First-principles data

* rutile CrO2 (space group P42/mnm), (001) surface, 5.8 Å film: WC ionization potential 6.30 eV